DFT results

Q: What does BEEF-vdW on rev-vdW-DF2 geometries give for an ordered monolayer of the alkyne C12H5F17 (R-C≡CH → RCC* + ½ H2, R = 1H,1H,2H,2H-perfluorodecyl) on bare Co(0001) (3.17 molecules per nm², 1 per cell) (remark: not checked against measurements; uncertain by about 0.2 μB)?
A: The change in the ferromagnetic slab's spin magnetic moment on monolayer formation is -1.3 μB per molecule.